First-principles data

Task: estimate the r2SCAN result for BeZn4Se3Te2 in Imm2, orthorhombic (ε_[010] = -0.5%, uniaxial).
Answer: largest Zn–ligand distance in the first coordination shell 2.605 Å and average strain perpendicular to the loading direction 0.136 %

Q: What does rMS-RPBEl give for BaZrAs2O8 in P-3?
A: The average volume per atom is 17.0 A^3/atom.

Task: estimate the LDA result for ReFePt in P3m1 (remark: not the ground state).
Answer: magnetic moment per atom 0.00 μ_B/atom

Task: estimate the PBEsol result for ordered Sn0.5Si0.5O2 in C2221, orthorhombic.
Answer: formation energy from the elements -2.11 eV atom⁻¹

Q: What does r²SCAN+SOC give for HfZrZnAg in P4mm?
A: The average volume per atom is 19.1 A^3/atom.

Task: estimate the r²SCAN+D3(BJ) result for TiPtS2Se2 in P-3m1, trigonal.
Answer: frequency of the lowest Γ-point optical mode (negative values denote imaginary frequencies) 31.88 cm⁻¹

Q: What does PET-OMAD-S (machine-learned potential) give for Hf6NiGe2 in P-62m, hexagonal (+1% strain along the [0001] axis, no transverse cell relaxation)?
A: The frequency of the lowest Γ-point optical mode (negative values denote imaginary frequencies) is 90.61 cm⁻¹.

Q: What does PET-OMat-S (machine-learned potential) give for Ti4SiCN2 in Pmm2?
A: The frequency of the lowest Γ-point optical mode (negative values denote imaginary frequencies) is 113.9 cm⁻¹.

Task: estimate the r2SCAN result for Ba6Se3TeS2 in C2/m, monoclinic (remark: without LO-TO splitting).
Answer: highest optical phonon frequency at Γ 182 cm⁻¹

Q: What does RPA@PBEsol give for Co2RhAl3 in P4/mmm (remark: doubtful: it includes the strain energy of another functional's geometry)?
A: The formation energy from the elements is -0.69 eV atom⁻¹.

Q: What does HSE06 give for PtPdAgZn in Pmmm, orthorhombic?
A: The average volume per atom is 15.3 A^3/atom.

Task: estimate the PBEsol result for ScAlN2 in P4/mmm (-1.2% biaxial strain in the (001) plane) (remark: without LO-TO splitting).
Answer: highest optical phonon frequency at Γ 621 cm⁻¹